Computed values

An isolated sheet of MoSSe (#8) (1 layer) was studied in LDA (remark: doubtful), where its directionally averaged hole effective mass (harmonic mean) equals 0.589 mₑ.
Within PBE, GeBi2Te4 (R3m) is found to have a directionally averaged hole effective mass (harmonic mean) of 0.300 mₑ.
Within r2SCAN+rVV10, Li4SeSO8 (P-1) (remark: doubtful) is found to have a directionally averaged hole effective mass (harmonic mean) of 8.369 mₑ.
Within PBE, GaAl3B2N6 (Cm) is found to have a directionally averaged hole effective mass (harmonic mean) of 0.762 mₑ, a Hill-averaged shear modulus G_H of 126.8 GPa, an isotropic Young's modulus in the Voigt–Reuss–Hill (VRH) scheme of 320.0 GPa, a Poisson's ratio from the Hill-averaged bulk and shear moduli of 0.261, a Vickers hardness H_V from an empirical formula of 19.15 GPa and a speed of sound (longitudinal, polycrystalline) of 10.06 km s⁻¹.
Within PBE+D3(BJ), InGaAl₄N₆ (#8) (remark: doubtful) is found to have a directionally averaged hole effective mass (harmonic mean) of 0.769 mₑ.
CdZnGeO₄ (#51) was studied in PBE+D3(BJ) (remark: doubtful), where its directionally averaged hole effective mass (harmonic mean) equals 3.284 mₑ.
Cs₂PtClF₅ (#107) was studied in r²SCAN, where its directionally averaged hole effective mass (harmonic mean) equals 3.660 mₑ and its maximum phonon frequency at Γ (simulation cell) equals 567.7 cm^-1.
An isolated sheet of Sn₂ZrPtS₄Se₄ was studied in PBEsol, where its directionally averaged hole effective mass (harmonic mean) equals 0.416 mₑ and its maximum phonon frequency at Γ (simulation cell) equals 305.3 cm^-1.
Within r²SCAN, Ti2N2O (Cc) (remark: doubtful) is found to have a directionally averaged hole effective mass (harmonic mean) of 1.178 mₑ.
Within PBEsol, Be₃ZnS₂Te₂ (#160) is found to have a directionally averaged hole effective mass (harmonic mean) of 0.344 mₑ.
Within PBE, pyrite-type MgTe2 (Pa-3) is found to have a directionally averaged hole effective mass (harmonic mean) of 0.565 mₑ.
ordered Na₀.₁₂₅Li₀.₈₇₅F (#225) was studied in PBE+D3(BJ) (remark: doubtful), where its directionally averaged hole effective mass (harmonic mean) equals 2.531 mₑ.
Within r²SCAN, ordered CaHf₀.₂₅Zr₀.₇₅S₃ (#6) is found to have a directionally averaged hole effective mass (harmonic mean) of 0.677 mₑ.
Within PBEsol+D3, an isolated sheet of BiSbS₃ (#12) (2 layers) is found to have a directionally averaged hole effective mass (harmonic mean) of 0.767 mₑ.
Within rev-vdW-DF2, an isolated sheet of LiSbO₂ (#99) (3 layers) is found to have a directionally averaged hole effective mass (harmonic mean) of 0.727 mₑ.
An isolated sheet of zinc gallium sulfide (#166) (2 layers) was studied in revPBE+D3(BJ), where its directionally averaged hole effective mass (harmonic mean) equals 0.607 mₑ.
silver tetrachloroaluminate (#2) was studied in LDA (remark: doubtful), where its directionally averaged hole effective mass (harmonic mean) equals 2.951 mₑ.
Within vdW-DF, an isolated sheet of Sn₃MgO₄ (#38) (2 layers) is found to have a directionally averaged hole effective mass (harmonic mean) of 1.185 mₑ.
KAgSiO₃ (#15) was studied in PBEsol, where its directionally averaged hole effective mass (harmonic mean) equals 1.159 mₑ.
A sheet of Mg2ZnCl6 (C2/m) (1 layer) was studied in LDA, where its directionally averaged hole effective mass (harmonic mean) equals 1.378 mₑ.
CdMnTe₂ (#156) was studied in PBE (remark: not the ground state), where its directionally averaged hole effective mass (harmonic mean) equals 0.253 mₑ and its maximum local spin moment equals 4.667 μB.
Within PBE, InAl2B3N6 (Cm) (remark: doubtful) is found to have a directionally averaged hole effective mass (harmonic mean) of 1.415 mₑ.
Within PBE+D3(BJ), AgSbBr₄ (#10) (remark: doubtful) is found to have a directionally averaged hole effective mass (harmonic mean) of 1.470 mₑ.
MgZn₂Cd₃O₆ (#156) was studied in r²SCAN, where its directionally averaged hole effective mass (harmonic mean) equals 0.492 mₑ.
SnSSe (P21/m) was studied in LDA, where its directionally averaged hole effective mass (harmonic mean) equals 0.479 mₑ.
Within PBE, B4P3N (P-43m) is found to have a directionally averaged hole effective mass (harmonic mean) of 0.280 mₑ, a Hill-averaged shear modulus G_H of 182.2 GPa, an isotropic Young's modulus in the Voigt–Reuss–Hill (VRH) scheme of 412.3 GPa, a maximum phonon frequency at Γ (simulation cell) of 861.4 cm^-1, a ΔE_mix vs. F4̄3m BN and F4̄3m BP of 341.8 meV atom⁻¹ and a Poisson's ratio from the Hill-averaged bulk and shear moduli of 0.131.
ordered Sn₀.₅Ge₀.₅Bi₂Te₄ (#8) was studied in r²SCAN (remark: doubtful: the gap is so narrow that the bands may be inverted), where its directionally averaged hole effective mass (harmonic mean) equals 0.444 mₑ.
B₆PN₅ (#157) was studied in PBE, where its directionally averaged hole effective mass (harmonic mean) equals 0.659 mₑ and its ΔE_mix vs. P63mc BN and P63mc BP equals 309.4 meV atom⁻¹.
An isolated sheet of Bi₂Te₂S (#166) (2 layers) was studied in PBE+D3(BJ), where its directionally averaged hole effective mass (harmonic mean) equals 0.315 mₑ.
ordered W₀.₅Mo₀.₅STe (#8) was studied in LDA, where its directionally averaged hole effective mass (harmonic mean) equals 1.358 mₑ.
Te₂S (#5) was studied in PBE+D3, where its directionally averaged hole effective mass (harmonic mean) equals 0.179 mₑ.
ordered Si₀.₅Ge₂.₅N₄ (#166) was studied in TPSS, where its directionally averaged hole effective mass (harmonic mean) equals 0.756 mₑ.